Calculated properties

Co6Al5Ga3 (Pm, No. 6), Pm site ordering, fraction of unlike pairs = 42% | vdW-DF3-opt1 | density of states within about 0.4 eV of the Fermi level: 0.691 states/eV per atom
Ge6Si5C3 (Cm, No. 8) | AM05 | density of states within about 0.4 eV of the Fermi level: 0.069 states/eV per atom
ScNi2Si3 (I4/mmm, No. 139) | HSE06 hybrid DFT | density of states within about 0.4 eV of the Fermi level: 0.324 states/eV per atom
Au8InSn2 (C2/m, No. 12), (001) biaxial strain, ε = -2.25% | HSE06 hybrid DFT | density of states within about 0.4 eV of the Fermi level: 0.286 states/eV per atom
Ag4Co3IrTe8 (R-3m, No. 166), (0001) biaxial strain, ε = -2% | r2SCAN meta-GGA | density of states within about 0.4 eV of the Fermi level: 0.348 states/eV per atom | energy relative to the unstrained cell: 7.470 meV/atom | mean in-plane stress, positive in tension: -2.276 GPa
CoAg6Al (P4/mmm) | DFT (PBEsol) (remark: not the ground state; doubtful) | density of states within about 0.4 eV of the Fermi level: 0.624 states/eV per atom
Ta4ReTe10 (Cm, No. 8), (001) biaxial strain, ε = -2% | HISS | density of states within about 0.4 eV of the Fermi level: 0.315 states/eV per atom
Hf2Cr2AlC3 (P6_3/mmc, No. 194) | EV93 | density of states within about 0.4 eV of the Fermi level: 0.426 states/eV per atom | spin polarisation near the Fermi level: 37.78 % | largest spin moment on one atom: 1.888 μB